- V_O + F near the interface of a-SiO₂ on a-InGaZnO₄ (model 2), 5.7 Å into the amorphous SiO2 from interface 1: HSE06 (remark: one site in one model; not checked against measurements) ΔE_pass relative to F₂ molecules, E_F at mid-gap of a-InGaZnO₄ (negative = exothermic) -4.54 eV, reaction energy for passivating the defect with HF and liberating 1/2 H₂, Fermi level at the middle of the amorphous InGaZnO₄ band gap (exothermic negative) -1.63 eV